Computed values

nitrogen vacancy near the Al$_{2}$O$_{3}$/Al$_{0.25}$Ga$_{0.75}$N(0001) interface, d = 1.5 Å into Al$_{0.25}$Ga$_{0.75}$N, interface 1: Ga-polar Al$_{0.25}$Ga$_{0.75}$N(0001)/Al$_{2}$O$_{3}$ | r2SCAN (remark: one site in one model; the defect moves or rebonds away from this site; includes a wider rearrangement of the stack; an unsure charge correction; the same calculation in HSE06 missed its lab check) | transition level above valence band of Al0.25Ga0.75N (+3/+1): 1.75 eV